Computed values

| Formula | Space group | Functional | Remark | Result |
|---|---|---|---|---|
| ordered Hf0.5Ti0.5NbN2 | P2/m | PBEsol | - | lattice constant a 5.335 Å; lattice constant b 3.079 Å; lattice constant c 5.383 Å; density 9.317 g/cm³; mean distance to the nearest neighbour 2.161 Å; β of the conventional cell 109.3 ° |
| Ba2MnVSb4 | I-4m2 | PBEsol | not the ground state | lattice constant a 4.346 Å; lattice constant c 24.16 Å; density 6.315 g/cm³; mean distance to the nearest neighbour 2.970 Å; shortest distance from Ba to its first shell of neighbours 3.502 Å; longest distance from Ba to its first shell of neighbours 3.546 Å |
| HoGdPd8C2 | P6/mmm | PBE+U | - | lattice constant a 5.466 Å; lattice constant c 7.470 Å |
| LiCdC12 | P6/mmm | PBEsol | - | lattice constant a 4.284 Å; lattice constant c 10.65 Å; density 2.584 g/cm³; mean distance to the nearest neighbour 1.659 Å |